We ran r2SCAN, with independent particles on ErMgPd (P-62m, no. 189) and found that its Im(ñ) of the film at 193 nm is 1.64 and its refractive index n of the film at 193 nm is 1.13.
When ordered Cd0.5Zn0.5Sb (P212121, no. 19) is calculated with r2SCAN+rVV10 with the gap of HSE06, with independent particles, the Im(ñ) of the film at 193 nm is 2.28 and the refractive index n of the film at 193 nm is 0.89.
We ran r2SCAN, with independent particles on CaFe2Si2 (I4/mmm, no. 139) and found that its Im(ñ) of the film at 193 nm is 1.83 and its refractive index n of the film at 193 nm is 1.79.
We ran r2SCAN+D4, with independent particles on GeSb4S4 (P-3m1) and found that its Im(ñ) of the film at 193 nm is 1.74 and its refractive index n of the film at 193 nm is 0.87.
When SrGdBi (P4/nmm, no. 129) is calculated with r2SCAN, with independent particles, the Im(ñ) of the film at 193 nm is 1.79 and the refractive index n of the film at 193 nm is 1.29.
We ran r2SCAN+U with the gap of HSE06, with independent particles on BaGeTeO6 (P312, no. 149) and found that its Im(ñ) of the film at 193 nm is 0.42 and its refractive index n of the film at 193 nm is 2.17.
When cubic NiO is calculated with r2SCAN+rVV10 with the gap of HSE06, with independent particles, the Im(ñ) of the film at 193 nm is 2.22 and the refractive index n of the film at 193 nm is 2.03.